Simulation summary

r2SCAN run on Y2Pt3AuAl4 [#115] finished: Drude plasma energy ħΩ_p = 4.96 eV, √⟨v_F²⟩ = 5.60 ×10⁵ m/s, ρλ = 12.0 ×10⁻¹⁶ Ω m², minimum plasma frequency = 3.27 eV, ωp,max = 5.62 eV, product of bulk resistivity and mean free path (ρ0λ) along the optimal axis = 9.46 ×10⁻¹⁶ Ω m²
r2SCAN run on Y2Ni4InSi3 [P-4m2] finished: Drude plasma energy ħΩ_p = 4.56 eV, √⟨v_F²⟩ = 4.90 ×10⁵ m/s, ρλ = 12.0 ×10⁻¹⁶ Ω m², minimum plasma frequency = 3.61 eV, ωp,max = 4.97 eV, product of bulk resistivity and mean free path (ρ0λ) along the optimal axis = 10.1 ×10⁻¹⁶ Ω m²
r2SCAN run on NbNiIrGa [#119] finished: Drude plasma energy ħΩ_p = 1.78 eV, √⟨v_F²⟩ = 3.73 ×10⁵ m/s, ρλ = 61.4 ×10⁻¹⁶ Ω m², minimum plasma frequency = 1.70 eV, ωp,max = 1.92 eV, product of bulk resistivity and mean free path (ρ0λ) along the optimal axis = 53.2 ×10⁻¹⁶ Ω m²
r2SCAN run on YPt2Ga [P63/mmc] finished: Drude plasma energy ħΩ_p = 5.01 eV, √⟨v_F²⟩ = 6.10 ×10⁵ m/s, ρλ = 13.2 ×10⁻¹⁶ Ω m², minimum plasma frequency = 4.33 eV, ωp,max = 5.32 eV, product of bulk resistivity and mean free path (ρ0λ) along the optimal axis = 12.3 ×10⁻¹⁶ Ω m²